adsorbate-free β-Si<sub>3</sub>N<sub>4</sub>(0001), surface Si atom (bonded to 3 N, and to I of the adsorbate; 0.3 Å below the adsorbate-free surface's top heavy atom) beside reacted SiH2I2 (split into H2ISi (on N and Si) and I (on Si)), surface concentration Γ = 0.67 nm⁻² by r²SCAN+rVV10 (remark: the surface is metastable, as it has a lower form; other products may be lower) -> length of the shortest silicon–nitrogen bond 1.61 Å, longest Si–N bond length 1.78 Å, interatomic distance of the Si-I bond (substrate to adsorbate) 2.68 Å
bare (110)-oriented tantalum surface, Si atom (in C6H18N3Si; bonded to 3 N, and to Ta of the surface) of reacted SiH(NMe2)3 (split into C6H18N3Si (on Ta) and H (on Ta)), surface concentration Γ = 0.81 nm⁻² by r²SCAN+rVV10 (remark: other products may be lower) -> length of the shortest silicon–nitrogen bond 1.73 Å, longest Si–N bond length 1.87 Å, interatomic distance of the Si-Ta bond (adsorbate to substrate) 2.66 Å, perpendicular height above the outermost heavy atom of the adsorbate-free substrate 2.4 Å